CdHg2ZnS4 (space group No. 160), substitutional Al on the Zn site, 1 of 4 replaced by r²SCAN -> ΔE_sub 0.05 eV
Ag3TiF7 (space group R3m), Sb substituting for Ti, 1 in 4 by r²SCAN (remark: doubtful) -> ΔE_sub 6.82 eV
Sr2Pd4InAs3 (space group No. 21), substitutional Na on the Sr site, 1 of 6 replaced by r²SCAN -> ΔE_sub 1.90 eV
cadmium germanium diphosphide chalcopyrite, substitutional Ti on the Cd site, 1 of 8 replaced by HSE -> ΔE_sub -0.54 eV
Cd5ZnS6 (space group R3), Cl substituting for S (site 4 of 4), 1 in 12 by r²SCAN -> ΔE_sub 0.93 eV
TiV2MoN4 (space group No. 156), substitutional Sb on the Mo site, 1 of 4 replaced by HSE -> ΔE_sub 5.95 eV
TiPt12Sn3 (space group P4/mmm), In substituting for Sn (site 1 of 2), 1 in 6 by GGA-PBEsol -> ΔE_sub -0.18 eV
Pt3In2 (space group No. 194), substitutional Cu on the Pt site, 1 of 24 replaced by optB88-vdW (remark: doubtful: it includes the strain energy of another functional's geometry) -> ΔE_sub 0.63 eV